Computed values

[DFT-r2SCAN] VCrGaN (P-3m1): average net Bader charge per V atom = 1.19 e, average net Bader charge per Cr atom = 1.06 e, average net Bader charge per Ga atom = -0.58 e, average net Bader charge per N atom = -1.66 e
[DFT-r2SCAN] La2ZnPdO6 (R-3): pressure derivative of the band gap = 16.3 meV/GPa, theoretical volume deformation potential of the band gap aV = -2.74 eV, theoretical logarithmic volume derivative of the minimum direct bandgap = -2.74 eV, bulk modulus = 168 GPa
[DFT-r2SCAN] Mg2Pd3Ag3 (Pmmm): C11 = 160 GPa, C12 = 82.9 GPa, C13 = 105 GPa, C22 = 160 GPa, C23 = 98.5 GPa, C33 = 149 GPa
[DFT-HSE06] Ba4MnRuO8 (Cmmm): theoretical minimum direct band gap = 1.97 eV
[r2SCAN+rVV10] Ta2RhS6 (C2/m): real relative permittivity (n² − k²) at 633 nm = 10, Im(ε) at 633 nm = 5.6
[DFT-r2SCAN] hexagonal GaMnTi (#194): formation energy per atom = -0.43 eV atom⁻¹
[DFT-r2SCAN] hexagonal In2IrLa6 (#189): In local moment = -0.06 Bohr magnetons
[DFT-r2SCAN] cubic Zn3Sc3O (#227) (remark: metallic, and in good metals electrons carry most of the heat): B/G = 1.35, P-wave velocity VP = 6.40 km/s, sound velocity vT (shear mode) = 3.91 km/s, average sound velocity = 4.32 km/s, TD = 518 K, theoretical minimum κL = 1.3 W m-1 K-1